Computed values

transition-state theory on ωB97M-V//r2SCAN+rVV10 gives HfCl4 adsorbed on a full inhibitor layer of aniline (bound by aniline + OH* → C6H6N* + H2O; 4.2 per nm²), less one molecule per cell, on amorphous HfO2 with 6.7 OH per 100 Å² of surface (in-plane cell area 1.19 nm²) (remark: not checked against measurements; it binds more strongly between the inhibitors; one patch of a glass that a learned potential made; rates may be too high at low temperature; with estimated vibrations) a log10 of the rate coefficient for molecular desorption in s⁻¹ at 150 °C of 6.0, a log10 of the rate coefficient for molecular desorption in s⁻¹ at 250 °C of 8.4 and a log10 of the rate coefficient for molecular desorption in s⁻¹ at 350 °C of 9.9.